Sn3PoS8 in R-3m by HSE06 hybrid DFT => calculated layer band gap 1.87 eV
Ca3N2 in Ia-3, (110) surface, ending in N over 3 Ca, from the bulk band edges by HSE06 hybrid DFT => electron affinity 1.48 eV